Calculated properties

- rhombohedral BaZn$_2$Ni [#160]: OFR2 density of states within about 0.2 eV of the Fermi energy 0.644 states/eV per atom, Fermi velocity averaged over the Fermi surface 4.556 10⁵ m/s
- Hf2TiSe3Te3 [P3m1], at 2 GPa: N12-SX density of states within about 0.2 eV of the Fermi energy 0.169 states/eV per atom
- trigonal TiPtZn [#164]: r2SCAN density of states within about 0.2 eV of the Fermi energy 0.352 states/eV per atom, directionally averaged bare plasma frequency 3.004 eV, ω$_p$ (basal plane) 3.258 eV, free-carrier plasma energy in the c direction 2.418 eV, ⟨ρλ⟩ (orientational average) 24.01 10⁻¹⁶ Ω m², ab-plane ρ × λ 20.64 10⁻¹⁶ Ω m²
- tetragonal Mn$_2$FeZn [#123]: LDA density of states within about 0.2 eV of the Fermi energy 0.972 states/eV per atom, Fermi velocity averaged over the Fermi surface 1.676 10⁵ m/s, spin polarisation near the Fermi level 35.92 %, maximum local spin moment 2.594 μ_B
- ThCr2Si2-type SrCo$_2$Si$_2$, biaxial ε$_∥$ = -0.5%, (001) plane: r2SCAN+rVV10 density of states within about 0.2 eV of the Fermi energy 0.324 states/eV per atom, strain-induced change in total energy 0.599 meV atom⁻¹, average in-plane normal stress (+ tensile, − compressive) -1.120 GPa
- monoclinic P$_4$SeTe$_5$ [#12]: PBEsol (remark: doubtful) density of states within about 0.2 eV of the Fermi energy 0.377 states/eV per atom
- PtAg5 [P-62m]: PBEsol density of states within about 0.2 eV of the Fermi energy 0.296 states/eV per atom, polycrystalline shear modulus in the Voigt-Reuss-Hill approximation 40.69 GPa, VRH-averaged elastic modulus E 111.3 GPa, elastic stiffness c11 198.2 GPa, elastic stiffness c12 123.8 GPa, elastic stiffness c13 96.79 GPa
- rhombohedral Ag$_2$ZnIn [#160]: r2SCAN density of states within about 0.2 eV of the Fermi energy 0.312 states/eV per atom, Fermi velocity averaged over the Fermi surface 11.34 10⁵ m/s, directionally averaged bare plasma frequency 7.646 eV, ω$_p$ (basal plane) 7.936 eV, free-carrier plasma energy in the c direction 7.031 eV, ⟨ρλ⟩ (orientational average) 10.49 10⁻¹⁶ Ω m²
- trigonal In$_3$NAs$_2$ [#156], biaxial ε$_∥$ = -2%, (10-10) plane: SCAN density of states within about 0.2 eV of the Fermi energy 0.092 states/eV per atom
- cubic MgRh$_2$In [#225], using the MgNi$_2$In cell parameters: TM density of states within about 0.2 eV of the Fermi energy 0.293 states/eV per atom, Fermi velocity averaged over the Fermi surface 7.604 10⁵ m/s
- tetragonal LaIrGe$_2$Sn [#107]: LDA density of states within about 0.2 eV of the Fermi energy 0.358 states/eV per atom
- rhombohedral Er$_2$BiTe [#166]: HSE06 density of states within about 0.2 eV of the Fermi energy 0.392 states/eV per atom, spin polarisation near the Fermi level -9.03 %, maximum local spin moment 3.017 μ_B
- tetragonal Ag$_2$CdPbTe$_4$ [#121]: HSE06 density of states within about 0.2 eV of the Fermi energy 0.040 states/eV per atom
- cubic GaCu$_3$ [#221]: r2SCAN density of states within about 0.2 eV of the Fermi energy 0.277 states/eV per atom, Fermi velocity averaged over the Fermi surface 11.39 10⁵ m/s
- cubic HfPd$_4$Au [#216]: r2SCAN+rVV10 density of states within about 0.2 eV of the Fermi energy 0.396 states/eV per atom
- orthorhombic Mo$_3$Nb [#63], using the Ta$_3$Nb cell parameters: WC density of states within about 0.2 eV of the Fermi energy 0.528 states/eV per atom
- MoPt2 [Immm], -0.8% biaxial strain in the (100) plane: OFR2 density of states within about 0.2 eV of the Fermi energy 0.615 states/eV per atom, Fermi velocity averaged over the Fermi surface 5.271 10⁵ m/s, strain-induced change in total energy 3.534 meV atom⁻¹, average in-plane normal stress (+ tensile, − compressive) -4.640 GPa
- orthorhombic RuRhAl [#63]: r2SCAN density of states within about 0.2 eV of the Fermi energy 0.945 states/eV per atom
- hexagonal Mo$_2$ZnC [#187]: r2SCAN density of states within about 0.2 eV of the Fermi energy 0.376 states/eV per atom, Fermi velocity averaged over the Fermi surface 3.180 10⁵ m/s, directionally averaged bare plasma frequency 3.369 eV, ω$_p$ (basal plane) 3.744 eV, free-carrier plasma energy in the c direction 2.453 eV, ⟨ρλ⟩ (orientational average) 18.61 10⁻¹⁶ Ω m²
- tetragonal ScZr$_3$Sn$_2$ [#115]: HSE06 density of states within about 0.2 eV of the Fermi energy 0.687 states/eV per atom
- SrZn3In [I4mm]: r2SCAN density of states within about 0.2 eV of the Fermi energy 0.425 states/eV per atom
- tetragonal Co$_2$HfGa [#123], biaxial ε$_∥$ = -1.5%, (001) plane: BLYP density of states within about 0.2 eV of the Fermi energy 0.546 states/eV per atom, Fermi velocity averaged over the Fermi surface 3.437 10⁵ m/s
- TaIrCo [P63/mmc]: r2SCAN density of states within about 0.2 eV of the Fermi energy 0.693 states/eV per atom, polycrystalline shear modulus in the Voigt-Reuss-Hill approximation 137.0 GPa, VRH-averaged elastic modulus E 356.8 GPa, elastic stiffness c11 514.3 GPa, elastic stiffness c12 245.3 GPa, elastic stiffness c13 156.1 GPa
- orthorhombic ZrTiSi$_2$ [#38]: r2SCAN+rVV10 density of states within about 0.2 eV of the Fermi energy 0.307 states/eV per atom, Fermi velocity averaged over the Fermi surface 3.957 10⁵ m/s, energy relative to the Pmn21 phase 23.35 meV atom⁻¹